Simulation summary

| Compound | Symmetry | Theory | Wavenumber of the lowest-lying optical phonon at the Brillouin zone centre (negative if imaginary) [1/cm] |
|---|---|---|---|
| silver aluminum selenide (AgAlSe₂) | No. 156 | r²SCAN | 41.33 |